Simulation summary

Calculations on Se2Te in C2 with PET-MAD-S 1.6+D3(BJ) (machine-learned potential) (remark: doubtful: it relaxed to a cell whose proportions differ from the given one's by over 8%) yield a VRH shear modulus G of 9.14 GPa, a VRH Young's modulus of 23.36 GPa and a Hill-averaged Poisson ratio of 0.278.

With PET-OMat-S (machine-learned potential), we obtain for MgZn4S3Te2 in R3m, #160 a VRH shear modulus G of 20.47 GPa, a VRH Young's modulus of 54.10 GPa, an elastic constant C11 of 81.03 GPa, an elastic constant C12 of 34.96 GPa, an elastic constant C13 of 29.67 GPa and an elastic constant C33 of 106.2 GPa.